1. monoclinic MgIrO₄(111̄) surface [P2₁/c, #14]: r²SCAN E_ads of OOH (r2SCAN) 4.33 eV
2. orthorhombic Ni₁₁Pt₂₀Cu₄Au₄Zn₃(100) surface [Cmmm, #65]: r²SCAN E_ads of OOH (r2SCAN) 4.41 eV
3. trigonal IrGe₄(112̄0) surface [P3₁21, #152], slab: large: r²SCAN E_ads of OOH (r2SCAN) 3.09 eV
4. monoclinic InRhO₄(111̄) surface [P2₁/c, #14], slab: large: r²SCAN E_ads of OOH (r2SCAN) 4.20 eV
5. orthorhombic GaIr₂O₆(010) surface [Cmmm, #65], slab: large: r²SCAN E_ads of OOH (r2SCAN) 3.96 eV